Calculations on Ca4SSe3 [Cmmm] (-2.4% biaxial strain in the (001) plane) with r2SCAN yield a lowest zone-centre optic mode frequency (negative when imaginary) of 88.90 cm-1, a mean electronic dielectric constant ε∞ of 5.045 and a zero-frequency electronic refractive index (directional average) of 2.246. Calculations on W5NbAl2 [P-4m2] with PBEsol yield a lowest zone-centre optic mode frequency (negative when imaginary) of 123.0 cm-1, a basal-plane resistivity due to electron-phonon scattering at 300 K of 24.09 micro-ohm cm, a phonon-induced electrical resistivity in the c direction at 300 K of 23.83 micro-ohm cm, a λep of 0.260 and an average distance an electron travels between collisions at 300 K of 8.633 nm. With LDA, we obtain for InGa3Te2S2 [P3m1] a lowest zone-centre optic mode frequency (negative when imaginary) of 17.85 cm-1. With r2SCAN, we obtain for CuBiTiS4 [Imma] a lowest zone-centre optic mode frequency (negative when imaginary) of 41.47 cm-1. Calculations on Al3P2As [Imm2] (at 2 gigapascals) with PBEsol yield a lowest zone-centre optic mode frequency (negative when imaginary) of 102.2 cm-1, a mean phonon thermal conductivity κph at a temperature of 300 K of 40.99 W/m-K and an isotopically pure lattice thermal conductivity κ_pure at 300 K, averaged over x, y and z of 40.99 W/m-K. With PBEsol, we obtain for BaMg2SeS2 [Immm] (+1.5% uniaxial strain along [001]) a lowest zone-centre optic mode frequency (negative when imaginary) of 48.26 cm-1, a mean electronic dielectric constant ε∞ of 5.541 and a zero-frequency electronic refractive index (directional average) of 2.354. With HSE06, we obtain for CaAuAs [P-6m2] (+4.5% uniaxial strain along [1-100], other dimensions held) a lowest zone-centre optic mode frequency (negative when imaginary) of 51.93 cm-1. Calculations on InPt2Si2 [C2/m] with PET-OMAD-S (machine-learned potential) yield a lowest zone-centre optic mode frequency (negative when imaginary) of 47.23 cm-1. Calculations on 211 MAX phase V2AlC (-2% uniaxial strain parallel to [11-20]) with PBEsol yield a lowest zone-centre optic mode frequency (negative when imaginary) of 110.5 cm-1. Calculations on Ba2AgO2I [R-3m] with PET-OMAD-S (machine-learned potential) yield a lowest zone-centre optic mode frequency (negative when imaginary) of 39.78 cm-1, a mean phonon thermal conductivity κph at a temperature of 300 K of 2.546 W/m-K, a phonon thermal conductivity κph in the plane normal to c at 300 K of 2.688 W/m-K, a lattice thermal conductivity parallel to c (300 K) of 2.261 W/m-K and an isotopically pure lattice thermal conductivity κ_pure at 300 K, averaged over x, y and z of 2.552 W/m-K. With r2SCAN, we obtain for kesterite-type Cu2ZnSnS4 (+2% uniaxial strain parallel to [001]) a lowest zone-centre optic mode frequency (negative when imaginary) of 78.10 cm-1. With PBEsol, we obtain for LiNbO3-type ZnGeO3 ([1-100]–[11-20] shear strain: +1.8%) a lowest zone-centre optic mode frequency (negative when imaginary) of 123.0 cm-1, a mean electronic dielectric constant ε∞ of 4.850 and a zero-frequency electronic refractive index (directional average) of 2.202. With PBEsol, we obtain for HfNbN2 [Pmma] a lowest zone-centre optic mode frequency (negative when imaginary) of 134.7 cm-1, a λep of 0.479 and an average distance an electron travels between collisions at 300 K of 4.975 nm. With PET-OMat-S (machine-learned potential), we obtain for TaAl2W3 [P4/mmm] a lowest zone-centre optic mode frequency (negative when imaginary) of 87.43 cm-1. Calculations on zircon-type HfSiO4 (uniaxial ε_[001] = +1.5%, ε⊥ = 0) with SevenNet-l3i5 (machine-learned potential) yield a lowest zone-centre optic mode frequency (negative when imaginary) of 130.2 cm-1. Calculations on PdGa2 [Fm-3m] with HSE06 yield a lowest zone-centre optic mode frequency (negative when imaginary) of 154.9 cm-1. With HSE06, we obtain for BaAgSn [P63/mmc] a lowest zone-centre optic mode frequency (negative when imaginary) of 45.19 cm-1. Calculations on monoclinic Cu2SiS3 (+3.6% uniaxial strain parallel to [001]) with r²SCAN+D4 yield a lowest zone-centre optic mode frequency (negative when imaginary) of 73.78 cm-1, a mean electronic dielectric constant ε∞ of 8.208 and a zero-frequency electronic refractive index (directional average) of 2.865. Calculations on AuNO2F6 [P2/m] (at 1 gigapascals) with rVV10 yield a lowest zone-centre optic mode frequency (negative when imaginary) of 31.98 cm-1. With PET-OMat-S (machine-learned potential), we obtain for LaNi3Cu2 [P6/mmm] (+2.4% biaxial strain in the (0001) plane, other dimensions held) a lowest zone-centre optic mode frequency (negative when imaginary) of 48.50 cm-1. With r2SCAN, we obtain for L12 TiAl3 [Pm-3m] (+1.5% shear strain between [110] and [001]) a lowest zone-centre optic mode frequency (negative when imaginary) of 270.4 cm-1. Calculations on ZrSnSSe3 [P3m1] (at 1 gigapascals) with HSE06+D3 yield a lowest zone-centre optic mode frequency (negative when imaginary) of 22.62 cm-1. With PBEsol, we obtain for Ga2AlP2As [I-4m2] a lowest zone-centre optic mode frequency (negative when imaginary) of 80.87 cm-1, a mean electronic dielectric constant ε∞ of 10.59 and a zero-frequency electronic refractive index (directional average) of 3.255. With r2SCAN, we obtain for Nb6Cr [C2/m] a lowest zone-centre optic mode frequency (negative when imaginary) of 92.16 cm-1. With PET-MAD-S 1.6+D3(BJ) (machine-learned potential), we obtain for CdHgZn2Se4 [Cm] a lowest zone-centre optic mode frequency (negative when imaginary) of 24.92 cm-1. Calculations on HfCoZn [Cmcm] with SevenNet-l3i5 (machine-learned potential) yield a lowest zone-centre optic mode frequency (negative when imaginary) of 89.16 cm-1. Calculations on Mo4RuAlN2 [P-6m2] with PET-MAD-S 1.6 (machine-learned potential) yield a lowest zone-centre optic mode frequency (negative when imaginary) of 43.37 cm-1. With PET-MAD-S 1.6 (machine-learned potential), we obtain for BaZn2GaGe [I-4m2] a lowest zone-centre optic mode frequency (negative when imaginary) of 31.88 cm-1. With r²SCAN+rVV10, we obtain for GeSbTe3 [P21/m] (at 1 GPa) a lowest zone-centre optic mode frequency (negative when imaginary) of 41.86 cm-1. Calculations on CaZnO2 [Cmcm] with rigid-ion Morse (force field) yield a lowest zone-centre optic mode frequency (negative when imaginary) of -73.02 cm-1. With r²SCAN+rVV10, we obtain for HfWMo2Se8 [C2] a lowest zone-centre optic mode frequency (negative when imaginary) of 25.18 cm-1. With PBEsol, we obtain for Mg2AuCu3 [R-3m] a lowest zone-centre optic mode frequency (negative when imaginary) of 72.69 cm-1, a basal-plane resistivity due to electron-phonon scattering at 300 K of 8.427 micro-ohm cm, a phonon-induced electrical resistivity in the c direction at 300 K of 10.68 micro-ohm cm, a λep of 0.356 and an average distance an electron travels between collisions at 300 K of 11.51 nm.